r²SCAN predicts that the (010) surface of Sc2AcTmO6 in Pmc2_1 (remark: 4f levels left out) has an ionization potential of 5.7 eV.

PBEsol predicts that Ga4CaNaP4 in P-3m1 has a magnetic moment per atom of 0.0 μB per atom.

r²SCAN predicts that Zn2CdP2 in P-3m1 has a magnetic moment per atom of 0.0 μB per atom.

r2SCAN+rVV10 predicts that ordered In0.4Al0.6Sb in I-4m2 has a mean atomic volume of 31 Å3/atom.

r²SCAN predicts that GaGe in Cmcm has a current spin polarisation (positive for majority spin) of 0.00 %, a min. plasma freq. over all directions of 6.04 eV, a largest principal plasma frequency of 8.43 eV, a resistivity–mean free path product of 11.2 10⁻¹⁶ Ω m², a ρλ figure of merit along the optimum axis of 9.1 10⁻¹⁶ Ω m² and a ρ × λ (worst-case axis) of 14.2 10⁻¹⁶ Ω m².

r²SCAN predicts that half-Heusler AgMgAs has a ΔH_f of -0.4 eV per atom.

Boltzmann equation in the hybrid HSE06 predicts that CaSiTeO6 in P6_322 has a HSE06 BTE fraction of phonon thermal conductivity arising from intermode tunneling at room temperature of 1.36 %, a κ_ph anisotropy ratio (max/min, 300 K, HSE06-BTE) of 3.12, a lattice thermal conductivity along the least conductive direction at room temperature (BTE, HSE06) of 6.53 W/(m·K), a HSE06-BTE average phonon linewidth normalized by frequency at room temperature of 0.85 % and a κ_l,avg (HSE06, T = 300 K) of 15.8 W/(m·K).

strained cells' levels (r2SCAN, without spin-orbit coupling) predicts that wulfenite (PbMoO4) in I41/a (temperature: 900, bands: hse06, carriers: electrons, doping: 19) has an electron deformation potential of 0.5 eV.

r2SCAN+rVV10 gives PdTl2As4Se6S2 in P-1 a lattice thermal conductivity along the a axis at room temperature from the Boltzmann transport equation with r2SCAN of 0.67 W/(m·K), a lattice thermal conductivity along the b axis at room temperature (BTE, r2SCAN) of 0.35 W/(m·K), a c-axis κ_lat at room temperature from first-principles Boltzmann transport (r²SCAN) of 0.26 W/(m·K), a thermal-conductivity-weighted median phonon mean free path at room temperature from r2SCAN BTE calculations of 10.2 nm, an isotopically pure average lattice thermal conductivity at room temperature (r2SCAN, BTE) of 0.45 W/(m·K) and a r2SCAN BTE 4ph share of heat-carrying phonon scattering at room temperature of 16.2 %.

r2SCAN+rVV10 gives HgCu2SiTe3S in Cm a mean atomic volume of 25 Å3/atom.

Boltzmann equation in r2SCAN+rVV10 predicts that silicon(II) sulfide (SiS) in Cmc2_1 has an off-diagonal fraction κ_OD/κ_L at room temperature (BTE, r2SCAN) of 0.90 %, a κ_L,max/κ_L,min at room temperature (r2SCAN, BTE) of 15.44, a lowest principal lattice thermal conductivity at room temperature from the phonon Boltzmann equation with r2SCAN force constants of 1.39 W/(m·K), an average phonon linewidth-to-frequency ratio at room temperature from the Boltzmann transport equation with r2SCAN of 1.81 % and a direction-averaged lattice contribution to the thermal conductivity at room temperature from Boltzmann transport theory at the r2SCAN level of 13.07 W/(m·K).

r2SCAN+rVV10 gives SnWO4 in P-1 a magnetic moment per atom of 0.0 μB per atom.

anisotropic Eliashberg theory in r2SCAN gives Mg3B5C in P-6m2 (spin-orbit: if heavy) a superconducting transition temperature from anisotropic Eliashberg theory in r2SCAN, including any correction for spin-orbit coupling of 25.1 K.

r²SCAN predicts that ScW2B4 in Immm has a mass per unit volume of 10.83 g/cm³, an E_hull (compound itself excluded from the hull) of -1 meV atom⁻¹, a cohesive energy of 7.05 eV per atom and a total DOS at the Fermi energy of 0.17 per eV per atom.

r²SCAN gives Al20Si4P15 in Pmma a mass per unit volume of 2.35 g/cm³, an E_hull (compound itself excluded from the hull) of 32 meV atom⁻¹, a cohesive energy of 4.16 eV per atom and a total DOS at the Fermi energy of 0.06 per eV per atom.

r2SCAN+U predicts that TcNiO3 in R-3 has a mass per unit volume of 6.51 g/cm³ and an E_hull (compound itself excluded from the hull) of 28 meV atom⁻¹.

Meep, on r2SCAN gives TaTiHf2Pb2BaKS12 in Pm (gap: own, wavelength: 248, period: 100, width: 30, height: 150) an ER of the wire-grid polarizer (WGP) at 248 nm of 39.5 dB and a transmittance of the wire-grid polariser at a wavelength of 248 nm of 43 %.

r²SCAN gives Al2GaC in R-3m a modulus of rigidity of 59 GPa and a Young's modulus E of 151 GPa.

r2SCAN+rVV10 gives ZrRu2Ge in Fm-3m (temperature: 300) a max. principal κ_L (300 K, BTE, r2SCAN) of 19.62 W/(m·K), an isotopically pure average lattice thermal conductivity at room temperature (r2SCAN, BTE) of 24.70 W/(m·K), a r2SCAN BTE 4ph share of heat-carrying phonon scattering at room temperature of 10.8 %, a thermal-conductivity-weighted median phonon mean free path at room temperature from r2SCAN BTE calculations of 24.7 nm, a lattice thermal conductivity along the a axis at room temperature from the Boltzmann transport equation with r2SCAN of 19.62 W/(m·K) and a lattice thermal conductivity along the b axis at room temperature (BTE, r2SCAN) of 19.62 W/(m·K).

r²SCAN gives Sc5GeSe5 in C2/m a mass per unit volume of 4.73 g/cm³, an E_hull (compound itself excluded from the hull) of -18 meV atom⁻¹, a cohesive energy of 5.12 eV per atom and a total DOS at the Fermi energy of 0.23 per eV per atom.

Boltzmann equation in PET-MAD, on a structure that the potential relaxed and DFT didn't gives RhNaGe2O6 in P-31m (temperature: 300) a four-phonon scattering fraction for heat-carrying phonons at room temperature (BTE, MLIP) of 12.6 %, a κ-weighted median phonon MFP (MLIP, BTE, 300 K) of 10.4 nm, a phonon thermal conductivity along a at room temperature from the BTE with MLIP force constants of 7.67 W/(m·K), a BTE-calculated LTC along the b axis at room temperature using a machine-learning force field (MLFF) of 7.67 W/(m·K) and a lattice contribution to the c-axis thermal conductivity at room temperature from Boltzmann transport theory with a machine learning potential (MLP) of 0.70 W/(m·K).

r2SCAN+rVV10 predicts that NO2B2F7 in C2/c has an E_hull (compound itself excluded from the hull) of -1 meV atom⁻¹.

r2SCAN, from the optical spectrum gives Ga4In2Li in Fmmm an intraband plasma frequency of 5.01 eV.

r²SCAN predicts that Ga2PdLi in Fm-3m has a ΔH_f of -0.5 eV per atom.

r2SCAN+U predicts that ordered W0.5Mo0.5O3 in R3 has a modulus of rigidity of 27 GPa and a Young's modulus E of 67 GPa.

r2SCAN+rVV10 predicts that the (10-10) surface of trifluoramine (NF3) in P-3 has a surface energy per unit area of 0.1 J/m2.

r²SCAN gives MoCrO6 in P2_1/c a mass per unit volume of 3.35 g/cm³, an E_hull (compound itself excluded from the hull) of 61 meV atom⁻¹ and a cohesive energy of 5.08 eV per atom.

r²SCAN gives 3R-CuYO2 a lattice thermal conductivity along the a axis at room temperature from the Boltzmann transport equation with r2SCAN of 18.04 W/(m·K), a lattice thermal conductivity along the b axis at room temperature (BTE, r2SCAN) of 18.04 W/(m·K), a c-axis κ_lat at room temperature from first-principles Boltzmann transport (r²SCAN) of 24.83 W/(m·K), a thermal-conductivity-weighted median phonon mean free path at room temperature from r2SCAN BTE calculations of 136.9 nm, an isotopically pure average lattice thermal conductivity at room temperature (r2SCAN, BTE) of 20.65 W/(m·K) and a r2SCAN BTE 4ph share of heat-carrying phonon scattering at room temperature of 15.0 %.

r²SCAN gives Ni8TlF24 in Pm-3 (wavelength: 555, thickness: 200) a plasma energy (minimum over polarisation directions) of 2.13 eV, a ratio of the second-largest to the largest principal plasma energy of 1, a width of the transparency window above the lowest plasmon of 0.00 eV, a reflectivity R(λ = 555 nm) of 3 %, a plasmonic figure of merit −ε′/ε″ at 555 nm of 0.00 and a L* colour parameter of 31.

r2SCAN+rVV10 gives dicesium tin hexaiodide (Cs2SnI6) in Fm-3m a magnetic moment per atom of 0.0 μB per atom.

r2SCANh gives PtFeO2 in R-3m a ΔH_f of -1.2 eV per atom.

Experimentally, Lu2O3 (Ia-3) has a density of 9.42 g/cm³ (theoretical density). r²SCAN gives C-type lutetium sesquioxide a mass per unit volume of 9.51 g/cm³ and a cohesive energy of 7.30 eV per atom.